First-principles data

Within SCAN, ZrMo2O8 (C2/c) is found to have a median energy of the optical transitions of 6.844 eV.
monoclinic Fe2Ir (#12) was studied in BEEF-vdW, where its net magnetic moment equals 1.96 μB/atom.
orthorhombic Au6CuAl2(001) (#69) (thickness t = 6.2 Å) was studied in r2SCAN, where its computed band gap equals 0.00 eV.
Within PBEsol, tetragonal CeAgAs2(100) (#129) (thickness t = 4.0 Å) is found to have a work function of 4.11 eV.
Within PBEsol, a silicon-for-gallium substitution (SiGa) (site 1 of 5) in orthorhombic Ba2CuGa7 (#35) (1 out of 21) (remark: doubtful) is found to have a density of states within about 0.4 eV of the Fermi level of 0.334 states/eV per atom.
A phosphorus-for-carbon substitution (PC) (next to 3 Nb and 3 W) in trigonal Ta3Nb3W2C4 (#156) (1 out of 16) was studied in r2SCAN, where its lattice constant a equals 3.125 Å, its lattice constant c equals 19.50 Å, its mean distance from the doped site to its 6 nearest neighbours equals 2.295 Å and its change in volume per atom equals 1.463 %.
Within r2SCAN+rVV10, monoclinic GaIn3N3As (#6) is found to have a density of states within about 0.4 eV of the Fermi level of 0.080 states/eV per atom.
Within HSE06+D3(BJ), the neutral arsenic vacancy (VAs) (site 4 of 4) in monoclinic As8Te3 (#12) (33-atom simulation cell) (remark: doubtful: the average over energy may be far from the value at the Fermi level itself, and can even change the other way) is found to have a density of states within about 0.4 eV of the Fermi level of 0.226 states/eV per atom.
Within rev-vdW-DF2, trigonal RuCo2Ag(11-20) (#156) (thickness t = 7.9 Å) is found to have a work function of 4.61 eV.
Within PBEsol, a carbon-for-selenium substitution (CSe) in stannite-type Cu2ZnSnSe4 (1 out of 16) is found to have a substitution energy of 3.79 eV.
Within r2SCAN, a lutetium-for-platinum substitution (LuPt) in fluorite-type PtSn2 (#225) (1 out of 8) is found to have a substitution energy of 1.86 eV.
The (001) surface of Sr2SiO4 (Fddd) (6.4 Å film) was studied in rigid-ion Morse (force field), where its surface energy equals 0.82 J/m2.
Within PBEsol, triclinic Cd3Zn6Se3AsTe5 (#1) (pair in the close arrangement) (remark: doubtful: the reference from which the result counts may be unsound) is found to have an interaction energy of the pair (negative for attraction) of 0.095 eV.
Within HSE06, tetragonal Sc2NbSi2(100) (#127) (thickness t = 13.7 Å) is found to have a density of states within about 0.2 eV of the Fermi level of 0.672 states/eV per atom.
Within MS-B86bl, an indium-for-zinc substitution (InZn) (site 1 of 6) in monoclinic Mg2Zn6S7Se (#8) (1 out of 12) is found to have a computed widest gap near the Fermi level of 1.878 eV and a computed gap between filled and empty levels of 0.000 eV.
Within r2SCAN, the neutral oxygen vacancy (VO) (3-fold site) in tetragonal BaNi2Sn2O7 (#139) (24-atom simulation cell) (remark: not the ground state) is found to have a density of states within about 0.4 eV of the Fermi level of 0.057 states/eV per atom, a spin polarisation near the Fermi level of -48.06 %, a net spin moment of the cell of 7.911 μB and a largest spin moment on one atom of 1.682 μB.
Within MACE-MPA-0 (machine-learned potential), a neutral native copper interstitial (Cu_i) in monoclinic CuI2O6 (#11) (36-atom supercell, referenced to the pure elements) (remark: doubtful: it includes the strain energy of another functional's geometry) is found to have a formation energy of 0.14 eV.
Within r2SCAN, a gold-for-zinc substitution (AuZn) in monoclinic Cd2ZnS2Se (#8) (1 out of 5) is found to have a lattice constant a of 7.127 Å, a lattice constant b of 12.42 Å, a lattice constant c of 4.132 Å, a mean distance from the doped site to its 4 nearest neighbours of 2.570 Å and a change in volume per atom of 0.873 %.
A neutral Cs interstitial in Cs3CdCl5 (I4/mcm) (36-atom cell, from the pure elements) was studied in r2SCAN, where its formation energy equals 0.36 eV.
Within MACE-MPA-0 (machine-learned potential), monoclinic Ti6C5O (#12) is found to have a shear modulus (Hill average) of 183.0 GPa, a Young's modulus (Hill average) of 448.2 GPa, a Poisson's ratio (Hill average) of 0.224, a longitudinal speed of sound in a polycrystal of 10.19 km/s, a transverse speed of sound in a polycrystal of 6.076 km/s and an elastic Debye temperature of 925.1 K.
Within PBEsol+DMFT, Cu substituting for Zn in MnZnSnSe4 (Imma) (1 in 4) is found to have a largest lasting moment of a d shell in the paramagnet of 4.413 μB and a largest instantaneous moment of a d shell of 4.467 μB.
A neutral carbon-on-nitrogen antisite (CN) (site 3 of 3) in trigonal Ta4Nb4CN3 (#156) (48-atom simulation cell) was studied in HSE12s, where its density of states within about 0.4 eV of the Fermi level equals 0.350 states/eV per atom.
A cobalt-for-iridium substitution (CoIr) in hexagonal Ca5Ir3O12 (#189) (1 out of 6) was studied in HSE06 (remark: doubtful: the cells may be in different spin or electronic states, so their differences needn't come from the stated change), where its density of states within about 0.4 eV of the Fermi level equals 0.081 states/eV per atom.
Rb2CrCl4 (I4/mmm) was studied in r2SCAN+rVV10 (remark: doubtful: it includes the strain energy of another functional's geometry), where its formation energy equals -1.97 eV/atom.
rhombohedral TiCl2 (#160) was studied in r2SCAN+D3(BJ), where its mean electron effective mass equals 1.23 m_e.
B substituting for C in Cr5Ge3C (P63/mcm) (25% B) was studied in LDA, where its density of states within about 0.4 eV of the Fermi level equals 1.104 states/eV per atom, its spin polarisation near the Fermi level equals -0.77 %, its net spin moment of the cell equals 5.194 μB and its largest spin moment on one atom equals 0.287 μB.
Within r2SCAN+SOC, a neutral H interstitial in AuSn2Sb (R-3m) (28-atom cell) is found to have a density of states within about 0.4 eV of the Fermi level of 0.398 states/eV per atom.
Within PBEsol, monoclinic CaLaAgSe3 (#11) is found to have a shear modulus (Hill average) of 20.09 GPa, a Young's modulus (Hill average) of 52.94 GPa, a Poisson's ratio (Hill average) of 0.318, a longitudinal speed of sound in a polycrystal of 3.669 km/s and a transverse speed of sound in a polycrystal of 1.897 km/s.
rhombohedral RuIr2Co2(0001) (#166) (thickness t = 10.5 Å) was studied in r2SCAN, where its mean distance to the nearest neighbour equals 2.572 Å, its distance between the film's outermost nuclei equals 8.333 Å and its shortest distance between two atoms equals 2.561 Å.
hexagonal Ti6CuGa2 (#189) was studied in PET-MAD-S 1.6 (machine-learned potential), where its shear modulus (Hill average) equals 57.41 GPa, its Young's modulus (Hill average) equals 147.3 GPa, its elastic constant C11 equals 196.8 GPa, its elastic constant C12 equals 82.18 GPa, its elastic constant C13 equals 79.44 GPa and its elastic constant C33 equals 152.1 GPa.
orthorhombic MoPt6Ni5 (#71) was studied in PBEsol, where its net magnetic moment equals 0.18 μB/atom.
A copper-for-palladium substitution (CuPd) in tetragonal Ba4PdP2 (#122) (1 out of 4) was studied in r2SCAN+rVV10 (remark: doubtful), where its substitution energy equals 1.43 eV.